DFT results

rhombohedral B2InO6Y in R-3, rhombohedral was studied in DFT-r2SCAN, where its in-plane (ab) electron effective mass equals 0.55 m₀ and its m_e* along c equals 0.80 m₀. Within DFT-r2SCAN, orthorhombic La3NiRu in Pmmn, orthorhombic is found to have an average Bader volume per La atom of 26.5 Å3, an average Bader volume per Ni atom of 23.9 Å3 and an average Bader volume per Ru atom of 26.9 Å3. Within DFT-HSE06, BaBiO(BO3) in Pnma is found to have a calculated minimum direct band gap of 5.13 eV, a bandgap calculated with spin–orbit coupling (SOC) of 4.75 eV and a calculated smallest same-k valence-to-conduction gap with SOC of 4.86 eV. monoclinic NiO6PuZn in C2/c, monoclinic was studied in r2SCAN+U, where its magnetization M equals 0.00 μB per atom.